Simulation summary

GW (G0W0 from r2SCAN) predicts that rhombohedral SrAl₂O₇B₂ [R3̄c, No. 167] has a calculated smallest direct band-gap energy E_g,dir of 8.16 eV, a quasiparticle weight at the valence band maximum of 0.80, a renormalisation factor Z at the conduction-band minimum of 0.88, a calculated E_g^SOC of 8.15 eV and a calculated smallest same-k valence-to-conduction gap with SOC of 8.15 eV. HSE06 predicts that orthorhombic Ni₂MgO₃ [Immm, No. 71] has a calculated smallest direct band-gap energy E_g,dir of 4.98 eV.